Simulation summary

When VNiTe2 (Cmce) is calculated with r2SCAN+rVV10, the average Bader volume per Ni atom is 12.6 Å^3, the average Bader volume per V atom is 11.2 Å^3 and the average Bader volume per Te atom is 31.9 Å^3.
We ran r2SCAN on BaPt2GeBi (P21/m) and found that its resistivity–mean free path product along the worst axis is 45.8 ×10⁻¹⁶ Ω m².